DFT results

With HSE06, we obtain for P on Si's site next to interstitial O in 4H-SiC (P63mc) (4H polytype, charge 0, spin 1/2, on the hexagonal site of Si, about Cs symmetry, nucleus: Si with 4 C at 1.84 to 1.88 Å, 2.75 Å from the atom with the most spin) (remark: this charge is never the stable one) a spin-up minus spin-down electron count in the atom's Voronoi cell of 0.027 electrons, a N<sub>s</sub>↑ − N<sub>s</sub>↓ in the atom's PAW sphere of 0.002 electrons and an atomic d spin population ρ<sub>d</sub> (PAW sphere) of 0.005 electrons.